According to r2SCAN+U, MgMnVF6 in P42nm has a Pugh ratio (K/G) of 2.84, a longitudinal speed of sound of 6.36 km/s, a transverse speed of sound of 3.12 km/s, a vm of 3.50 km/s, a Debye temperature of 453 K and an amorphous limit of the lattice thermal conductivity of 1.3 W/mK. At the r²SCAN level, La3PdCu2In3 in P-62m shows a Cu 3d orbital occupancy per atom of 9.7, an occupied Cu 3d band centre relative to EF of -3.23 eV, an In 5s orbital occupancy per atom of 1.1, an occupied In 5s band centre relative to EF of -5.55 eV, an In 5p orbital occupancy per atom of 2.2 and an occupied In 5p band centre relative to EF of -2.02 eV.